Formula, Space group, Method, Calculated energy band gap [eV]
PaIr3, Pm-3m, r2SCAN meta-GGA, 0.0